{"formula": "Cl6NaRe", "sg": "No. 148", "xc": "r²SCAN", "formation energy [eV per atom]": -1.1}